First-principles data

PW6B95-D3(BJ)//ωB97X-D3(BJ) predicts that the reactant complex of the gas-phase oxidative addition Rh(MeCp) + H2O → RhH(MeCp)(OH) (triplet) (remark: not checked against measurements) has an enthalpy minus the summed enthalpies of the isolated reactants, all at 298 K of -51.3 kJ/mol. r²SCAN+rVV10//rev-vdW-DF2 gives the elementary step AlBrCl* → AlCl* + Br* on the Al-terminated (110) surface of γ-TiAl (remark: the same calculation in rev-vdW-DF2 missed its lab check; the slab's lower magnetic state isn't used) a forward barrier Ea,fwd, referenced to the adsorbed reactant of 0.31 eV. transition-state theory on optB88-vdW//r²SCAN+rVV10 gives the reaction [C4H7O2]* + HfCp(NMe2)3 → NMe2* + [C4H7O2]Hf(C5H5)(NMe2)2 (HfCp(NMe2)3 = (cyclopentadienyl)tris(dimethylamido)hafnium) at a full inhibitor layer of butanoic acid (bound by nPrCOOH + OH* → C4H7O2* + H2O; 3.4 per nm²), less one molecule per cell, on a-SiO₂ slab with 4.1 surface OH per nm² (1.45 nm² cell, gas at 10 Pa) (remark: not checked against measurements; a higher saddle may lie on the way; an unconfirmed saddle; one patch of a glass that a learned potential made; the slab has a lower form; with estimated vibrations) a log10 of the surface reaction rate constant relative to the adsorbed state, k in s⁻¹, T = 250 °C of -8.2. LAK on r²SCAN geometries gives a Zn atom (bonded to 4 O at 1.91 to 2.02 Å) (the lower in coupling of 2 such) in amorphous phase of In-Ga-Zn-O with 1:3:6 cation stoichiometry (defect-free, quenched sample 1) (remark: such values missed their lab check; a learned potential made the glass) a ⁶⁷Zn C_Q of -20.2 MHz.